Crystal, Symmetry, System, Functional, Result
MoWSiGe3, Cm, 2 + 2 superlattice, DFT-PBEsol, elastic Debye temperature 535.9 K
Hf₂Ni₈AgHg, P4̄m2, periodic 1/1 multilayer, DFT-HSE06, formation energy -0.25 eV per atom
CrMnAsP, P2₁, periodic 2/2 multilayer, HSE12, density of states within about 0.4 eV of the Fermi level 0.248 states/eV per atom; spin polarisation near the Fermi level -30.20 %; largest spin moment on one atom 3.301 μB
Rh2PtTi4, R-3m, -, DFT-PBEsol, elastic Debye temperature 292.9 K
CoNiSi2, P21/m, 2 + 2 superlattice, DFT-PBEsol, density of states within about 0.4 eV of the Fermi level 0.408 states/eV per atom; spin polarisation near the Fermi level -16.54 %; largest spin moment on one atom 0.323 μB
Mg5Cd5Y2, Pmma, 2 + 2 superlattice, PET-OMat-S (machine-learned potential), formation energy -0.15 eV per atom
TaNbGa, I4mm, -, DFT-r2SCAN, volume 17.1 Å³ per atom
Ag₂GeSTe₂, Cmc2₁, -, optB88-vdW, computed band gap 0.00 eV
β-Cr₂N, -, -, DFT-PBEsol, density of states within about 0.4 eV of the Fermi level 1.046 states/eV per atom
Ta₃Pt, Pm3̄n, -, DFT-PBEsol, density of states within about 0.4 eV of the Fermi level 0.979 states/eV per atom
Ti₄MnCr, Cmme, periodic 2/2 multilayer, PET-OMat-S (machine-learned potential), bulk modulus 125 GPa
CoIr₂Si₂, P3̄m1, -, DFT-r2SCAN, volume 13.2 Å³ per atom